Computed values

ordered Rb₀.₇₅K₀.₂₅I (Cmmm), -3% biaxial strain in the (001) plane, other dimensions held
functional: r2SCAN
min. optical phonon freq. at Γ (imag. as negative): 20.88 1/cm
one-third of the trace of the high-frequency dielectric tensor: 2.753
mean long-wavelength refractive index: 1.659

AgCu₂Ti (I-4m2)
functional: PET-OMat-S (machine-learned potential)
min. optical phonon freq. at Γ (imag. as negative): 129.5 1/cm

Sc₂SnSb (R-3m)
functional: MACE-MPA-0 (machine-learned potential)
min. optical phonon freq. at Γ (imag. as negative): 101.6 1/cm

K2PbSnP2 (P3m1)
functional: PET-OMat-S (machine-learned potential)
min. optical phonon freq. at Γ (imag. as negative): 31.05 1/cm

SrCaSn₂N₄ (P4mm)
functional: r2SCAN
min. optical phonon freq. at Γ (imag. as negative): 45.84 1/cm

RbLiCdO₂ (C2/m), +1% biaxial strain in the (001) plane
functional: PBEsol
min. optical phonon freq. at Γ (imag. as negative): 50.07 1/cm
one-third of the trace of the high-frequency dielectric tensor: 3.952
mean long-wavelength refractive index: 1.988

Au2HfCl2Br4 (C2/m), on the lattice of Tl2HfCl2Br4
functional: PBEsol
min. optical phonon freq. at Γ (imag. as negative): -66.63 1/cm

LiZrRuSb (F-43m)
functional: PBEsol
min. optical phonon freq. at Γ (imag. as negative): 175.9 1/cm
lattice thermal conductivity at 300 K, averaged over x, y and z: 18.10 W m⁻¹ K⁻¹
isotropic average of the lattice thermal conductivity tensor at 300 K in the absence of isotopic disorder: 19.73 W m⁻¹ K⁻¹
one-third of the trace of the high-frequency dielectric tensor: 18.28
mean long-wavelength refractive index: 4.276
extraordinary minus ordinary refractive index: 0.000

B₃PAsSb (Imm2), at 6 GPa
functional: r2SCAN
min. optical phonon freq. at Γ (imag. as negative): 144.9 1/cm
lattice thermal conductivity at 300 K, averaged over x, y and z: 225.8 W m⁻¹ K⁻¹
isotropic average of the lattice thermal conductivity tensor at 300 K in the absence of isotopic disorder: 277.3 W m⁻¹ K⁻¹

Ca₄Ga₆O₁₃ (I-43m), on the lattice of Ca4Al6O13
functional: HSE06
min. optical phonon freq. at Γ (imag. as negative): -53.16 1/cm

Ti₂Cr₂C₃ (C2/m)
functional: r2SCAN
min. optical phonon freq. at Γ (imag. as negative): 214.1 1/cm

Au₃VTe₄ (P-43m)
functional: PET-OMAD-S+D3(BJ) (machine-learned potential)
min. optical phonon freq. at Γ (imag. as negative): 20.98 1/cm
lattice thermal conductivity at 300 K, averaged over x, y and z: 0.664 W m⁻¹ K⁻¹
isotropic average of the lattice thermal conductivity tensor at 300 K in the absence of isotopic disorder: 0.665 W m⁻¹ K⁻¹